Within HSE06+D3(BJ), an N vacancy with added H near the interface of h-BN on monolayer WSe2 (1.9 Å into the h-BN from interface 1) (remark: one site in one model; its depth differs with its charge) is found to have a total spin magnetic moment (q = 0) of 0.00 Bohr magnetons, a shortest bond distance from the H atom, to a neighbouring B, charge state 0 of 1.189 Å and a q_IAO(H), charge state 0 of -0.01 e.
the formation of Ti(CH3CH(CH3)O)3(SiH3) and CH3CH(CH3)OH from Ti(CH3CH(CH3)O)4 and SiH4 in the gas phase was studied in transition-state theory with Eckart tunneling on PW6B95-D3(BJ)//ωB97X-D3(BJ) (remark: not checked against measurements), where its log10 of the bimolecular rate constant in cm³/(molecule·s) at 100 °C (high-pressure limit) equals -35.0, its log10 of the bimolecular rate constant in cm³/(molecule·s) at 200 °C (high-pressure limit) equals -30.4, its log10 of the bimolecular rate constant in cm³/(molecule·s) at 300 °C (high-pressure limit) equals -27.4 and its log10 of the bimolecular rate constant in cm³/(molecule·s) at 400 °C (high-pressure limit) equals -25.2.
Within optB88-vdW//rev-vdW-DF2, the reaction Si3H8* → SiH3SiH2* + SiH3* on Si-terminated IrSi(011) (axes b < a < c) precovered with 5.1 F per nm² (1.57 nm² cell) (remark: the same calculation in rev-vdW-DF2 missed its lab check on clean surfaces' barriers; an adsorbed state may be short-lived; it may split as it lands; the surface itself rearranges; only an estimate, as no saddle converged; further bonds break past the saddle) is found to have an E_TS − E_IS, with the adsorbed reactant as initial state of 0.50 eV.
the reaction Pt(CH2)(CH3)(CO)2* → Pt(CH3)(CO)2* + CH2* on Pt(111) was studied in harmonic transition-state theory on RPBE//rev-vdW-DF2 (remark: a bond is so stretched that an adsorbate may be little more than its pieces; a ligand is bound by another atom than usual; the barrier may be far too high, as the path may not begin at the reactant's lowest pose), where its log10 k_f(200 °C) in s⁻¹ equals 6.0, its log10 k_f(300 °C) in s⁻¹ equals 7.4 and its log10 k_f(400 °C) in s⁻¹ equals 8.3.
A Ga atom (neighbours O at 1.88, 1.90, 1.98, 1.99 and 2.08 Å; nearest metal Ga at 2.95 Å; 2.54 Å from the defect) at interstitial H (charge +1; as a hydroxyl; nearest metals Ga at 2.5 Å, Ga at 2.5 Å, Ga at 3.3 Å, Zn at 3.4 Å and Ga at 3.5 Å) in amorphous In-Ga-Zn oxide (In:Ga:Zn = 1:3:2) was studied in HSE06 ΔSCF on r²SCAN geometries (remark: not checked against measurements; a learned potential made the glass; without the cell's charged background, about 0.2 eV higher per unit of positive charge), where its ΔBE(Ga 2p) relative to the Ga mean in the defect-free film equals 0.77 eV.
Within r2SCAN, a-InGaZnO (In:Ga:Zn = 3:1:1) with one O atom replaced by N (O site, original bond lengths 1.92 Å (Zn), 2.06 Å (In), 2.08 Å (In)) (remark: a learned potential made the glass; not checked against measurements, and a related check on crystals missed; a single hole may be bound too weakly; one site in one model; includes a lasting rearrangement of the glass) is found to have a (+/0) defect level below the bottom of the conduction band of 0.24 eV and a (+/0) defect level above the top of the valence band of 0.86 eV.
Within LDA on r²SCAN+rVV10 geometries, a hexagonal wurtzite AlN(0001) slab between the Ti-terminated (111) surfaces of two TiN electrodes shorted together (8 cation planes thick, rock-salt TiN strained to fit the film, abrupt single-domain model, with 1/3 N added for each outermost cation at its top interface, at the top electrode) (remark: the same calculation in r2SCAN+rVV10 missed its lab check; includes any change in the interface's bonding) is found to have an electron barrier change ΔΦ_n upon polarization switching (away from the electrode minus toward it) of -0.05 eV.
Substitutional vanadium on the Si site next to a C-on-Si antisite in 4H-silicon carbide [P6_3mc, hexagonal] (4H, q = 0, C1 defect symmetry) was studied in r2SCAN, where its average C–C bond length over 4 bonds to the defect C in a 96-site supercell with one k-point equals 1.667 Å and its net μ_spin equals 1 Bohr magnetons.
Within HSE06, an O vacancy near the interface of SiO2 on Si3N4 (model 2) (0.6 Å from interface 1 in a-SiO2, coordinated by 2 Si) (remark: one site in one model) is found to have a total spin magnetic moment (q = 0) of 0.00 Bohr magnetons and a nearest Si–Si spacing across the vacancy for q = 0 of 2.48 Å.
an added Mo atom in borophosphosilicate glass, 3 B + 2 P per 14 Si (energetically preferred site of each cell, arithmetic mean over cells) was studied in PBEsol on r²SCAN geometries (remark: not checked against measurements; the glass is a bond-switching model), where its (3+/2+) defect level above the top of the valence band equals 0.40 eV and its (2+/0) defect level above the top of the valence band equals 1.59 eV.
Within rev-vdW-DF2, (CH3)3CNH2 adsorbed on Ir(111) precovered with 7.8 CO per nm² (1.03 nm² cell) (remark: the layer rearranges into a higher form than its reference, and a lower one may exist) is found to have a net QTAIM charge on the adsorbate of 0.29 e, an adsorbate-induced work function change of -0.97 eV and a harmonic ν_max of the adsorbate of 3337 cm-1.
The band of the symmetric N-H stretch of NH2 bonded to Hf (2 modes per cell) at the reacting site after the step N-Hf(NH2)(NMe2)2* + NH3 → N-Hf(NH2)2(NMe2)* + HNMe2 (earlier: Hf(NMe2)4 binds at N-H and loses NMe2 as HNMe2, then NH3 replaces the grafted group's NMe2 with NH2, releasing HNMe2) on β-Si3N4(0001) with 6.0 NH2 and 6.0 NH per nm² (1.5 nm² cell) was studied in PBEsol (remark: not checked against measurements; another conformer than in r2SCAN+rVV10; the product may have lower forms; rough, from few k-points), where its I_IR per cell (in-plane, x + y) equals 3.7 km/mol.
Within LAK on r²SCAN geometries, an O atom (bonded to 4 In; 2.87 Å from the defect) at an O vacancy holding two H (charge 0; as two H on metals; the missing O was bonded to 1 In, 2 Ga and 1 Zn; nearest metals Ga at 1.7 Å, Zn at 1.8 Å, In at 2.2 Å, Ga at 3.1 Å and In at 3.7 Å) in amorphous multicomponent oxide with In, Ga and Zn cations in a mole ratio of 2:1:1 (remark: such values missed their lab check; a learned potential made the glass) is found to have a ¹⁷O quadrupole coupling C_Q (eQV_zz/h) of -1.27 MHz.
Within r²SCAN on HSE06 geometries, substitutional Te on the O site in monoclinic hafnia [P2_1/c, monoclinic] (charge -1, spin 1/2, on the O site with 3 Hf at a mean 2.08 Å, about C1 symmetry, nucleus: Hf with 7 O at 2.05 to 2.28 Å, 5.45 Å from the atom with the most spin) is found to have a site spin magnetisation (Voronoi-cell integration) of 0.006 electrons.
An O atom (bonded to 2 In and 2 Zn; 3.43 Å from the defect) at an O vacancy holding one H (charge -1; as H on metal; the missing O was bonded to 2 In and 2 Zn; nearest metals Zn at 1.7 Å, Zn at 2.0 Å, In at 2.3 Å, In at 2.4 Å and Ga at 3.5 Å) in amorphous multicomponent oxide with In, Ga and Zn cations in a mole ratio of 5:1:3 was studied in LAK on r²SCAN geometries (remark: such values missed their lab check; a learned potential made the glass; it may ionize in a larger cell; metals trap two of the electrons, and in HSE06 such forms are almost never as stable as charge +1), where its ¹⁷O quadrupole coupling C_Q (eQV_zz/h) equals 1.32 MHz.
Within HSE06, substitutional Sc on the Ga site next to substitutional As on the N site in wurtzite gallium(III) nitride (charge +2, spin 1, about Cs symmetry, nucleus: N with 4 Ga at 1.91 to 1.97 Å, 3.24 Å from the atom with the most spin, mean of 2 alike) is found to have a spin-up minus spin-down p occupation in the atom's PAW sphere of 0.070 electrons.
An O atom (bonded to 4 In; 2.62 Å from the defect) at an O vacancy holding one H (charge +1; as H on metal; the missing O was bonded to 4 In; nearest metals In at 2.1 Å, In at 2.1 Å, In at 2.4 Å, In at 2.5 Å and In at 3.5 Å) in amorphous In2O3 was studied in r2SCAN (remark: not checked against measurements; a learned potential made the glass; without the cell's charged background, about 0.2 eV higher per unit of positive charge; with the core hole its sign may differ), where its initial-state contribution to the O 1s binding energy shift from the average over O atoms in the defect-free film equals 0.91 eV and its initial-state O 1s core-level binding energy shift relative to the same atom in the defect-free structure equals 0.32 eV.
A C atom (bonded to H, 2 C and Co; C-C 1.42 to 1.43 Å, C-Co 2.09 Å; one of 5 alike) of intact adsorbed CoCp2 on bare Ru(0001) (coverage 0.99 per nm²) was studied in r²SCAN+rVV10 (remark: may be in another magnetic state), where its d(C–H) equals 1.08 Å and its Δz above the uppermost heavy atom of the adsorbate-free surface equals 5.7 Å.
the reaction Mo(CH2CHCH2)Cp(CO)2* + O* → Mo(CH2CHCH2)(CO)2* + cyclo[CH(O)CHCHCHCH]* on Mo(321) was studied in RPBE//rev-vdW-DF2 (remark: an adsorbate's ring lies on the surface, and has nearly left its metal; the barrier may be far too high, as the path may not begin at the reactant's lowest pose; only an estimate, as no saddle converged), where its activation barrier with respect to the separately adsorbed reactants equals 2.55 eV.
Al on Hf's site next to W on Hf's site in HfZrO4 [Pc] (polar orthorhombic phase, Hf and Zr in alternate (001) planes, charge -1, spin 1, about C1 symmetry, nucleus: Zr with 7 O at 2.09 to 2.29 Å, 3.38 Å from the atom with the most spin) was studied in HSE06 (remark: not checked against measurements), where its e²qQ/h (⁹¹Zr) equals 30.9 MHz and its asymmetry parameter η equals 0.47.
Within r2SCAN, a near-interface Ga dangling bond with three N back-bonds at SiO2 on both polar faces of GaN (0.7 Å into the GaN from interface 1, the Ga face, (0001), of GaN against SiO2, total charge 0, reaction: Ga• + H2S → Ga-SH + H) (remark: one path at one site in one model; the released atom ends up bonded, not free; not checked against measurements) is found to have an energy difference between final and initial states, E_f − E_i of 0.68 eV.
An O atom (of a hydroxyl; neighbours Ga at 2.08 Å (which has 5 O), Ga at 2.12 Å (5 O), In at 2.28 Å (3 O); H at 0.974 Å; 0.97 Å from the defect) at interstitial H (charge -1; as a hydroxyl; nearest metals Ga at 2.4 Å, Ga at 2.5 Å, In at 2.5 Å, Ga at 3.3 Å and Ga at 3.5 Å) in amorphous In-Ga-Zn oxide (In:Ga:Zn = 1:4:1) was studied in r2SCAN (remark: not checked against measurements; a learned potential made the glass; the structure isn't a minimum in HSE06; metals trap two of the electrons, and in HSE06 such forms are almost never as stable as charge +1; includes a lasting rearrangement of the glass; without the cell's charged background, about 0.2 eV higher per unit of positive charge; with the core hole its sign may differ), where its initial-state contribution to the O 1s binding energy shift from the average over O atoms in the defect-free film equals 1.06 eV and its initial-state O 1s core-level binding energy shift relative to the same atom in the defect-free structure equals 1.11 eV.
Within RPBE//rev-vdW-DF2, the reaction of adsorbed Ta(CH3)3(NH2)Cl2 with adsorbed H to form adsorbed Ta(CH3)2(NH2)Cl2 and CH4 on the N-terminated (10-11) surface of ε-TaN (remark: this method puts whole depositions too far uphill; a bond is so stretched that an adsorbate may be little more than its pieces; a pose with a barely broken bond is lower) is found to have a reaction energy at infinite separation of the adsorbed species of -1.23 eV.
Within r2SCAN, Mo3Al [Pm-3n, cubic] (Cr3Si structure, sheared on the (001) plane in the [110] direction, all other stresses zero) is found to have a ΔV/V_0 at shear strain γ = 21% of 1.8 %, a ΔV/V_0 at shear strain γ = 24.5% of 2.4 %, a ΔV/V_0 at shear strain γ = 28% of 3.1 %, a ΔV/V_0 at shear strain γ = 31.5% of 3.9 %, a ΔV/V_0 at shear strain γ = 35% of 4.8 % and a ΔV/V_0 at shear strain γ = 38.5% of 5.9 %.
sphalerite-structure AlN:(Be,Sn) with 8.33 at.% Be and 8.33 at.% Sn relative to all cations (fully relaxed Al40Be4Sn4N48 supercell, one special quasi-random structure) was studied in LDA (remark: not checked against measurements), where its energy referenced to the wurtzite polymorph equals 19.3 meV per formula unit.
An O atom (bonded to 3 Ga; 2.82 Å from the defect) at an O vacancy holding one H (charge +1; as H on metal; the missing O was bonded to 2 Ga and 1 Zn; nearest metals Ga at 2.1 Å, Zn at 2.3 Å, Ga at 2.4 Å, Ga at 3.0 Å and Zn at 3.2 Å) in amorphous Ga-Zn oxide (Ga:Zn = 1:2) was studied in r2SCAN (remark: such values missed their lab check; a learned potential made the glass; includes a lasting rearrangement of the glass), where its ¹⁷O quadrupole coupling C_Q (eQV_zz/h) equals 6.21 MHz and its electric field gradient asymmetry parameter equals 0.84.
Within r²SCAN+rVV10 on rescaled r²SCAN geometries, interstitial O in MoN [Pnma] (O takes a site of N and pushes that atom out, under 1 bar of O2, if no compound forms) (remark: not checked against measurements; the defect's cell may have distorted, which slightly raises its energy; the lowest interstitial has a host atom off its site, which may take a high barrier to reach; in the undisturbed crystal it would dissolve less, bind to vacancies much more strongly and perhaps move faster) is found to have a base-10 logarithm of the solid solubility of oxygen at 100 °C in atoms per matrix atom of -15.9, a base-10 logarithm of the solid solubility of oxygen at 400 °C in atoms per matrix atom of -10.8 and a base-10 logarithm of the solid solubility of oxygen at 800 °C in atoms per matrix atom of -8.4.
Within r²SCAN-D4//ωB97X-D3(BJ), the gas-phase dissociation CrO2(OiPr)2 → CrO2(OiPr) + OiPr (remark: not checked against measurements; the double hybrid and the other functionals disagree) is found to have a BDE(0 K) of 3.47 eV.
Substitutional S on the N site next to substitutional Hf on the Al site in wurtzite aluminum nitride (charge +1, spin 1/2, about Cs symmetry, nucleus: S with 3 Al at 2.21 Å and 1 Hf at 2.41 Å, part of the defect, 2.41 Å from the atom with the most spin) was studied in HSE06 (remark: the isotropic part lacks core polarization), where its A_iso(³³S) equals -12.5 MHz and its b(³³S) [A∥ = a + 2b] equals -0.86 MHz.
Within optB88-vdW//rev-vdW-DF2, the dissociation of adsorbed SiH3Cl to adsorbed SiH2Cl and H on Sc/Si-terminated ScSi(010) (unit cell with c < a < b) (remark: the same calculation in rev-vdW-DF2 missed its lab check; a lower path, on which other bonds change too, may exist; it probably has a faster way to split; only an estimate, as no saddle converged) is found to have an E_TS − E_IS, with the adsorbed reactant as initial state of 0.40 eV and an energy of the activated complex relative to the reactant in the gas phase of -0.80 eV.
Within r²SCAN+rVV10, the band of the wag of SiH2 bonded to Cl and Ge (one mode per cell) at the reacting site after the step SiH2Cl2(g) → SiH2Cl* + Cl* (at two bonded surface atoms (bare Si and bare Ge)) on H-terminated Si(110) (apart from the reaction site) (cell covering 1.3 square nanometres) (remark: the product may have lower forms) is found to have a harmonic wavenumber of 807 cm-1 and a harmonic band position after H → D exchange of 601 cm-1.
Within r2SCAN, a substrate-free layer, 0.36 nm thick, parallel to the (110) plane of Al2Sc [Fd-3m, cubic] (conduction along [001] at 300 K, 3 layers of atoms, each face ending in aluminum) (remark: not checked against measurements; magnetic here, unlike the bulk, perhaps spuriously) is found to have a ballistic conductance per unit width G/W of 2.42 G₀/nm, an area-specific ballistic conductance G_bal/A of 0.527 ×10¹⁵ S/m², a ratio of ballistic conductance per cross-sectional area to that of the bulk of 0.987, a ratio of electrical conductivity to that of the bulk for a common constant relaxation time of 1.03 and a majority-spin fraction of the ballistic conductance of 58 %.